Computed values

| compound | symmetry | case | method | remark | result | experimental value |
|---|---|---|---|---|---|---|
| rock-salt niobium monocarbide | Fm$\bar{3}$m, No. 225 | - | GGA-PBEsol | - | C$_{44}$ 174.3 GPa; VRH Poisson's ratio 0.227; longitudinal sound velocity v$_{l}$ (polycrystalline) 8.772 km s⁻¹; transverse wave speed c$_{T}$ in a polycrystalline solid 5.216 km s⁻¹; Debye temperature (elastic) 773.3 K | C44 = 150 GPa (rock salt, single crystal), Poisson's ratio = 0.21 (fcc), Debye temperature = 761 K (calorimetric, per gram-atom basis, average or preferred value, low-temperature heat capacity) |
| YScTa2O8 | I-4 | - | MACE-MPA-0 (machine-learned potential) | without LO-TO splitting | top zone-centre optical mode 781 cm^-1 | - |
| titania (TiO$_{2}$) | P6$_{3}$/mmc, No. 194 | - | LDA | - | computed bandgap 3.29 eV | TiO2 (anatase, I41/amd): band gap = 3.2 eV (bulk value) |
| Al$_{2}$Cu$_{3}$AgIr$_{2}$ | R3m, No. 160 | -1% biaxial strain in the (0001) plane | mBEEF | - | computed bandgap 0.00 eV | - |
| 21H-silicon carbide | P3m1, No. 156 | +2% biaxial strain in the (0001) plane, other dimensions held | GGA-PBEsol | - | CBM effective mass 0.46 m_0 | unstrained SiC (phase not stated): electron mass = 0.6 m_e |
| AlSr$_{2}$BaO$_{4}$F | I4/mcm, No. 140 | -2.4% biaxial strain in the (110) plane | SevenNet-l3i5 (machine-learned potential) | - | cell volume per atom 14.8 Å^3/atom | - |
| Au$_{2}$Ag$_{3}$Pd$_{5}$Mg$_{2}$ | Cm, No. 8 | at 2.5 GPa | r²SCAN | - | cell volume per atom 15.8 Å^3/atom | - |
| MoNb$_{2}$O$_{8}$ | Cmm2, No. 35 | +1% biaxial strain in the (001) plane | GGA-PBEsol | - | computed E$_{g}$^dir 1.635 eV | - |
| Sn$_{2}$PbCaO$_{6}$ | P4/mmm, No. 123 | - | r²SCAN | - | cell volume per atom 13.3 Å^3/atom | - |
| mercury indium sulfide (HgIn$_{2}$S$_{4}$) | I$\bar{4}$, No. 82 | - | GGA-PBEsol | - | heat of formation -0.46 eV per atom | - |
| W$_{2}$SrO$_{6}$ | P$\bar{3}$1m, No. 162 | - | PET-OMAD-S (machine-learned potential) | - | cell volume per atom 14.0 Å^3/atom | - |
| RuFe3Al4 | P4/mmm | - | PET-OMat-S (machine-learned potential) | - | incompressibility 165 GPa | - |
| CaBaSbH | P6$_{3}$mc, No. 186 | - | HSE | doubtful | orientationally averaged effective hole mass (harmonic average) 1.098 m_0 | - |
| CdPb$_{2}$STe$_{2}$ | I4/mmm, No. 139 | - | r²SCAN | - | heat of formation -0.48 eV per atom | - |
| ZrSiC$_{2}$ | P6$_{3}$mc, No. 186 | - | PET-OMat-S (machine-learned potential) | - | incompressibility 153 GPa | - |
| SNF$_{3}$ | Pnma, No. 62 | at 6 GPa | r2SCAN+D3(BJ) | - | cell volume per atom 11.5 Å^3/atom | - |